Calculated properties

C2LiSe2 (C2/m) by evGW0@r2SCAN -> calculated direct band gap 2.022 eV